First-principles data

* RuNbK₂O₆ (No. 225): DFT (r2SCAN) lattice constant a 7.864 Å, density 5.028 g/cm³, mean distance to the nearest neighbour 2.116 Å